DFT results

r2SCAN meta-GGA gives an O atom (bonded to 1 In and 2 Ga; 2.82 Å from the defect) at an O vacancy holding one H (charge +1; as H on metal; the missing O was bonded to 3 In and 1 Zn; nearest metals Zn at 2.1 Å, In at 2.1 Å, In at 2.6 Å, In at 2.8 Å and Ga at 3.0 Å) in amorphous InGaZnO4 (remark: not checked against measurements; a learned potential made the glass; the structure isn't a minimum in HSE06; without the cell's charged background, about 0.2 eV higher per unit of positive charge; with the core hole its sign may differ) an O 1s BE shift (initial state only) vs. mean O BE of the defect-free film of 0.15 eV and an initial-state chemical shift of the O 1s XPS binding energy from the same atom's defect-free value of 0.03 eV.